Calculated properties

crystal, symmetry, theory, modulus of rigidity (G) [GPa], Young's modulus E [GPa], ν, ρ [g/cm3], bulk modulus (K) [GPa], universal anisotropy factor AU
Ta2Ru3Pd3, Pmmm, r2SCAN meta-GGA, 136, 349, 0.28, 13.8, 265, 0.57